Calculated properties

- VCr5Pd2 (P-4m2): DFT (PBEsol) ρ_calc 8.807 g cm⁻³, average nearest-neighbor distance 2.366 Å, cell parameter a 4.615 Å, c lattice constant 4.637 Å, mean separation ⟨d⟩ between vanadium and its 14 closest neighbors 2.690 Å, mean separation ⟨d⟩ between chromium and its 14 closest neighbors 2.685 Å
- CuGaLa (P31m, No. 157), V_Ga×, 27-atom cell: r2SCAN meta-GGA electronic density of states near the Fermi level (within about 0.4 eV) 0.621 states/eV per atom